Cr4TiZr (space group P-3m1) by DFT-PBEsol -> shear modulus 64 GPa, Young's modulus 173 GPa
antiperovskite Ca3BiN (space group Pm-3m) by DFT-r2SCAN -> shear modulus 52 GPa, Young's modulus 120 GPa
Fe3Al3Sn2 (space group P-1) by DFT-r2SCAN -> shear modulus 56 GPa, Young's modulus 141 GPa
Heusler AlVCo2 by DFT-r2SCAN -> shear modulus 122 GPa, Young's modulus 306 GPa
Sn5S6 (space group P-1) by DFT-r2SCAN -> shear modulus 9 GPa, Young's modulus 24 GPa
Mn2SrSb2 (space group I4/mmm) by DFT-r2SCAN -> shear modulus 14 GPa, Young's modulus 37 GPa
CuK6Si2O8 (space group P-1) by r2SCAN+rVV10 -> shear modulus 22 GPa, Young's modulus 56 GPa
MoAl2F9 (space group P-3m1) by r2SCAN+U -> shear modulus 56 GPa, Young's modulus 146 GPa
TiMo3Mn2B4 (space group Amm2) by DFT-r2SCAN -> shear modulus 185 GPa, Young's modulus 445 GPa
Y3Ge (space group Pnma), no spin by DFT-r2SCAN -> shear modulus 31.8 GPa, Young's modulus 80 GPa
Nb5Sr4O15 (space group C2/m) by DFT-r2SCAN -> shear modulus 102 GPa, Young's modulus 261 GPa
FeRh5Al6 (space group P-3m1) by DFT-r2SCAN -> shear modulus 125 GPa, Young's modulus 312 GPa
GaNbGe (space group Fdd2) by DFT-r2SCAN -> shear modulus 102 GPa, Young's modulus 248 GPa
β-MnB by r2SCAN+rVV10 -> shear modulus 198 GPa, Young's modulus 479 GPa
PdPt2Zn8 (space group Immm) by DFT-r2SCAN -> shear modulus 32 GPa, Young's modulus 89 GPa
ZnY2Si3 (space group Imm2) by DFT-r2SCAN -> shear modulus 65.3 GPa, Young's modulus 159 GPa
W4TiZr (space group F-43m) by DFT-r2SCAN -> shear modulus 94 GPa, Young's modulus 248 GPa
AlZnON (space group Pca21) by DFT-r2SCAN -> shear modulus 82 GPa, Young's modulus 213 GPa
RhLaGe2 (space group Cmcm) by r2SCAN+rVV10 -> shear modulus 45 GPa, Young's modulus 118 GPa
ScSbTe3 (space group Pnma) by r2SCAN+rVV10 -> shear modulus 15 GPa, Young's modulus 37 GPa
L12-ordered IrMn3 by DFT-r2SCAN -> shear modulus 94 GPa, Young's modulus 231 GPa
Li11Mn12B12O36 (space group P1) by r2SCAN+U -> shear modulus 41 GPa, Young's modulus 108 GPa
anti-Ruddlesden–Popper Ca4As2O (space group I4/mmm) by DFT-r2SCAN -> shear modulus 46 GPa, Young's modulus 111 GPa
Bi2Ba2O5 (space group P21/c) by DFT-r2SCAN -> shear modulus 25 GPa, Young's modulus 64 GPa